Calculated properties

- LiBa₂AlS₄ (P2₁/m, no. 11), electron transport: HSE06 + spin-orbit coupling S (600 K, doping 1e+18 cm⁻³) -499 uV/K, S (600 K, doping 1e+19 cm⁻³) -303 uV/K, S (600 K, doping 1e+20 cm⁻³) -128 uV/K
- BaAu₂GeS₄ (I222, no. 23): r2SCAN+rVV10 and r2SCAN 11 component of the elastic stiffness tensor in Voigt notation 90.1 GPa, 12 component of the elastic stiffness tensor in Voigt notation 36.4 GPa, 13 component of the elastic stiffness tensor in Voigt notation 22.5 GPa, 22 component of the elastic stiffness tensor in Voigt notation 40.9 GPa, 23 component of the elastic stiffness tensor in Voigt notation 27.2 GPa, 33 component of the elastic stiffness tensor in Voigt notation 53.1 GPa
- Ca₃Mn₂Si₃O₁₂ (I4₁/a, no. 88), at 600 K: r2SCAN+U 50% thermal conductivity accumulation frequency 65 cm⁻¹, 90% thermal conductivity accumulation frequency 324 cm⁻¹
- ZnNiCr₄Se₈ (F4̄3m, no. 216): r²SCAN cell volume per atom 20.5 A^3/atom